- O vacancy with added S near the amorphous Al<sub>2</sub>O<sub>3</sub>/amorphous InGaZnO<sub>4</sub> interface, 1.2 Å into the amorphous Al2O3 from interface 1: TASK (remark: one site in one model; shallow levels aren't counted) stable charge with the Fermi level at the VBM of amorphous InGaZnO4 2 e, stable charge with the Fermi level at the CBM of amorphous InGaZnO4 0.00 e